1. RuRh$_{2}$Ga$_{3}$ (P4/mmm), neutral $\mathrm{Ru_{Rh}}$, 24-atom supercell: r2SCAN+rVV10 mean density of states in a window of roughly ±0.4 eV centred on E$_{F}$ 0.338 states/eV per atom
2. Nb (P6$_{3}$/mmc), $\mathrm{Ta_{Nb}}$ (16-fold site), 1 in every 36 substituted: optB88-vdW mean density of states in a window of roughly ±0.4 eV centred on E$_{F}$ 0.883 states/eV per atom
3. CrRh$_{5}$ (Amm2): r2SCAN+rVV10 mean density of states in a window of roughly ±0.4 eV centred on E$_{F}$ 1.121 states/eV per atom
4. TiMoSe$_{2}$Te$_{2}$ (P3m1): SCAN mean density of states in a window of roughly ±0.4 eV centred on E$_{F}$ 0.321 states/eV per atom
5. TaW$_{2}$Mo$_{3}$ (P4/mmm), $\mathrm{Sn_{Ta}}$, 1 in every 4 substituted: rev-vdW-DF2 mean density of states in a window of roughly ±0.4 eV centred on E$_{F}$ 0.565 states/eV per atom
6. Hf$_{2}$VS$_{4}$Te$_{2}$, neutral vanadium antisite on the Te site in a sheet, 27-atom supercell: HSE mean density of states in a window of roughly ±0.4 eV centred on E$_{F}$ 0.112 states/eV per atom, spin polarization ratio near the Fermi energy 58.95 %, cell spin magnetic moment 10.5 μB, maximum atom-resolved spin moment 2.917 μB
7. AuAg$_{8}$In$_{3}$ (P3m1), $\mathrm{Li_{Ag}}$ (site 7 of 8), 1 in every 32 substituted: HSE (remark: doubtful) mean density of states in a window of roughly ±0.4 eV centred on E$_{F}$ 0.208 states/eV per atom
8. Ti$_{4}$CrAlN$_{2}$ (P-6m2): LDA (remark: doubtful: the run may have ended in a false, metastable or unconverged electronic or spin state) mean density of states in a window of roughly ±0.4 eV centred on E$_{F}$ 0.920 states/eV per atom, maximum atom-resolved spin moment 0.000 μB
9. La$_{2}$ScIr$_{4}$Sb$_{3}$ (C222), $\mathrm{Ag_{Ir}}$ (site 1 of 3), 1 in every 12 substituted: r²SCAN mean density of states in a window of roughly ±0.4 eV centred on E$_{F}$ 0.581 states/eV per atom
10. V3Al (Pm-3n), In substituting for Al, 12.5% In: r²SCAN mean density of states in a window of roughly ±0.4 eV centred on E$_{F}$ 1.366 states/eV per atom
11. Cu2HgSnSTe3 (Cm), In substituting for Hg, 1 in 4: SG4 mean density of states in a window of roughly ±0.4 eV centred on E$_{F}$ 0.208 states/eV per atom
12. AgBF$_{5}$ (P4/n): r²SCAN mean density of states in a window of roughly ±0.4 eV centred on E$_{F}$ 0.104 states/eV per atom
13. Hf$_{2}$WGa$_{2}$ (P4/mbm), neutral $\mathrm{Hf_{Ga}}$, 30-atom supercell: optPBE-vdW mean density of states in a window of roughly ±0.4 eV centred on E$_{F}$ 0.598 states/eV per atom
14. Hf$_{5}$Te$_{4}$ (I4/m), $\mathrm{Sb_{Hf}}$ (12-fold site), 1 in every 15 substituted: vdW-DF-cx mean density of states in a window of roughly ±0.4 eV centred on E$_{F}$ 0.552 states/eV per atom
15. Hf3Te2 (I4/mmm), Sc substituting for Hf (10-fold site), 1 in 15: rVV10 mean density of states in a window of roughly ±0.4 eV centred on E$_{F}$ 0.688 states/eV per atom
16. 211 MAX phase Ta$_{2}$AlC, $\mathrm{Pb_{Al}}$, 1 in every 8 substituted: r2SCAN+SOC mean density of states in a window of roughly ±0.4 eV centred on E$_{F}$ 0.333 states/eV per atom
17. HfZr$_{3}$V$_{4}$C$_{6}$N$_{2}$ (Pm): HISS+SOC (remark: doubtful: the cells may differ in a second way, such as a distortion that only some of them made, so their differences needn't come from the stated change) mean density of states in a window of roughly ±0.4 eV centred on E$_{F}$ 0.288 states/eV per atom
18. CaTiIr$_{2}$Ge (I-4m2), neutral $\mathrm{V_{Ir}}$, 25-atom supercell: r²SCAN mean density of states in a window of roughly ±0.4 eV centred on E$_{F}$ 0.672 states/eV per atom
19. Heusler Co2MnGa (Fm-3m): r2SCAN-L mean density of states in a window of roughly ±0.4 eV centred on E$_{F}$ 0.718 states/eV per atom, spin polarization ratio near the Fermi energy 40.40 %, maximum atom-resolved spin moment 2.796 μB; vs expt.: ordered moment 3 μB (L21, for Mn)
20. CoNi3Si8 (Fmmm), neutral Co-on-Si antisite, 24-atom cell: LDA mean density of states in a window of roughly ±0.4 eV centred on E$_{F}$ 0.342 states/eV per atom, spin polarization ratio near the Fermi energy -20.51 %, cell spin magnetic moment 1.958 μB, maximum atom-resolved spin moment 1.374 μB
21. TiTaSn$_{4}$ (I4/mcm), $\mathrm{Mo_{Ti}}$, 1 in every 4 substituted: r²SCAN mean density of states in a window of roughly ±0.4 eV centred on E$_{F}$ 0.578 states/eV per atom
22. Sc6Zn5Si (Cmmm): r²SCAN mean density of states in a window of roughly ±0.4 eV centred on E$_{F}$ 0.636 states/eV per atom
23. MgCd$_{2}$Y$_{3}$PtCu$_{2}$ (Amm2): LDA mean density of states in a window of roughly ±0.4 eV centred on E$_{F}$ 0.826 states/eV per atom
24. CoAl$_{2}$ (P4/mmm), neutral $\mathrm{V_{Co}}$, 24-atom supercell: r²SCAN mean density of states in a window of roughly ±0.4 eV centred on E$_{F}$ 0.415 states/eV per atom